At the DFT (r2SCAN) level, Ca₂AgAu₄Sb₃ (P4̄m2, tetragonal) shows a DOS near EF (about ±0.2 eV) of 0.286 states/eV per atom. According to DFT (LDA), TaW2Mo (F-43m) has a DOS near EF (about ±0.2 eV) of 0.415 states/eV per atom, an average Fermi velocity of 7.887 10⁵ m/s, an isotropic shear modulus μ (Hill approximation) of 132.2 GPa, a Hill-averaged Young's modulus of 345.4 GPa, an elastic constant C11 of 510.8 GPa and an elastic constant C12 of 189.6 GPa. According to hybrid DFT (HSE06), AlB2-type ScB₂ (under uniaxial strain of -1.5% in the [0001] direction) has a DOS near EF (about ±0.2 eV) of 0.213 states/eV per atom, an average Fermi velocity of 7.523 10⁵ m/s, an energy difference ΔE with respect to the unstrained lattice of 2.869 meV atom⁻¹ and an axial stress under uniaxial loading (tensile positive) of -6.213 GPa. According to r²SCAN+SOC, LiCuH (P4/mmm, tetragonal) (lattice parameters set to LiPdH values) has a DOS near EF (about ±0.2 eV) of 0.229 states/eV per atom and an average Fermi velocity of 8.700 10⁵ m/s. At the r²SCAN+SOC level, InAl₂NAs₂ (Cm, monoclinic) (at 12 GPa) shows a DOS near EF (about ±0.2 eV) of 0.052 states/eV per atom. According to r²SCAN+D3(BJ)-ATM, ZnY₂ScN (P4/mmm, tetragonal) has a DOS near EF (about ±0.2 eV) of 0.629 states/eV per atom. According to DFT-PBEsol, Hf₃ZrCN₂ (I4mm, tetragonal) (lattice parameters set to Hf₃NbCN₂ values) has a DOS near EF (about ±0.2 eV) of 0.478 states/eV per atom. According to DFT (LDA), MoPt2-type VPt₂ has a DOS near EF (about ±0.2 eV) of 0.702 states/eV per atom and an average Fermi velocity of 4.553 10⁵ m/s. At the r²SCAN+SOC level, MoTa₂W₃ (P4/mmm, tetragonal) shows a DOS near EF (about ±0.2 eV) of 0.409 states/eV per atom. At the hybrid DFT (HSE06) level, Ir₂Au (Fd3̄m, cubic) shows a DOS near EF (about ±0.2 eV) of 0.548 states/eV per atom, a spin polarisation near the Fermi level of -39.27 % and a largest on-site spin moment of 0.736 μ_B. At the DFT (r2SCAN) level, ZrZnSn₂ (P4/mmm, tetragonal) (at 1.5 GPa) shows a DOS near EF (about ±0.2 eV) of 0.490 states/eV per atom and an average Fermi velocity of 7.257 10⁵ m/s. According to AM05, WPt₂ (Immm, orthorhombic) (at 8 GPa) has a DOS near EF (about ±0.2 eV) of 0.528 states/eV per atom and an average Fermi velocity of 5.906 10⁵ m/s. According to DFT-PBEsol, TiPdAu (I4mm, tetragonal) (ε_biax = -0.5% in the (110) plane) has a DOS near EF (about ±0.2 eV) of 0.508 states/eV per atom, an average Fermi velocity of 3.693 10⁵ m/s, an energy difference ΔE with respect to the unstrained lattice of 0.948 meV atom⁻¹ and an avg. in-plane stress (+ = tension) of -2.022 GPa. According to DFT (r2SCAN), In₂B₂AsSb₃ (P4̄m2, tetragonal) has a DOS near EF (about ±0.2 eV) of 0.055 states/eV per atom. At the DFT-PBEsol level, Ti₄N (Cmmm, orthorhombic) shows a DOS near EF (about ±0.2 eV) of 0.713 states/eV per atom, an intraband plasma frequency ωp (isotropic average) of 2.749 eV and a bulk resistivity × MFP, directional mean of 17.30 10⁻¹⁶ Ω m². According to DFT (r2SCAN), IrCu₈ (I4/mmm, tetragonal) (under uniaxial strain of -0.75% in the [110] direction) has a DOS near EF (about ±0.2 eV) of 0.427 states/eV per atom, an energy difference ΔE with respect to the unstrained lattice of 0.148 meV atom⁻¹ and an axial stress under uniaxial loading (tensile positive) of -0.554 GPa. According to DFT-PBEsol, Zr2Mo3Ir (R-3m) (+3% shear strain between [11-20] and [1-100]) has a DOS near EF (about ±0.2 eV) of 0.764 states/eV per atom, an energy difference ΔE with respect to the unstrained lattice of 3.400 meV atom⁻¹ and a shear stress component of 2.050 GPa. At the r²SCAN+rVV10+SOC level, Pb₂Ge₃C (Cm, monoclinic) (at 6 GPa) shows a DOS near EF (about ±0.2 eV) of 0.081 states/eV per atom. According to DFT-PBEsol, Au3AgZn4 (R-3m) (+3.38% shear strain between [0001] and [11-20]) has a DOS near EF (about ±0.2 eV) of 0.236 states/eV per atom, an energy difference ΔE with respect to the unstrained lattice of 1.038 meV atom⁻¹ and a shear stress component of 0.693 GPa. According to DFT (LDA), ZrCoSi₂ (R3̄m, rhombohedral) has a DOS near EF (about ±0.2 eV) of 0.560 states/eV per atom and an average Fermi velocity of 4.153 10⁵ m/s. At the hybrid DFT (HSE06) level, V₂Ru₃Zn (P4/mmm, tetragonal) (under uniaxial strain of -2.4% in the [001] direction) (remark: doubtful: the k-mesh, or the interpolation on it, may be too coarse) shows a DOS near EF (about ±0.2 eV) of 0.332 states/eV per atom. According to hybrid DFT (HSE06), Ca₂AuAg (Fm3̄m, cubic) has a DOS near EF (about ±0.2 eV) of 0.674 states/eV per atom and an average Fermi velocity of 6.863 10⁵ m/s. According to TM, BaCuAs2 (Cmcm) (-1.5% biaxial strain in the (001) plane, other dimensions held) has a DOS near EF (about ±0.2 eV) of 0.329 states/eV per atom. According to HLE17, PdGe₂TeS₄Se (P1, triclinic) (lattice parameters set to PdPt₂TeS₄Se values) has a DOS near EF (about ±0.2 eV) of 0.199 states/eV per atom.